DFT results

We ran r2SCAN+rVV10 shifted to the HSE06 gap on C₆H₉N₂O₅P (space group Cc) and found that its refractive index at 589 nm (at 52° from c) is 1.52, its refractive index at 589 nm (along b) is 1.74 and its refractive index at 589 nm (at 36° from a) is 1.78.